We ran PBE+D3(BJ) on the (110) rock-salt BaS surface (6.7 Å film) and found that its valence band maximum below the vacuum level is 3.46 eV. Measurements on BaS (cubic, Fm-3m) find an ionisation energy of 4.9 eV (298 K, photoelectric threshold).

When NaSbTeSe (P2/m) is calculated with PBEsol, the volumetric mass density is 5.152 g cm⁻³, the average nearest-neighbor distance is 2.975 angstrom, the a-axis lattice constant is 7.304 angstrom, the b is 4.231 angstrom, the lattice parameter c is 7.723 angstrom and the conventional-cell β is 108.4 degrees.

When the (100) ordered Sn0.25Si0.75 surface (Pmn2_1) (4.0 Å film, hydrogen-capped) is calculated with r²SCAN, the valence band maximum below the vacuum level is 5.19 eV.

When BeZn3S3Te (R3m) is calculated with SevenNet-l3i5 (machine-learned potential), the volume is 21.0 Å^3/atom.